- (100) Al1 In4 Sb5 surface (space group #119), 4.6 Å thick: HSE06 hybrid DFT calculated minimum direct energy gap 1.585 eV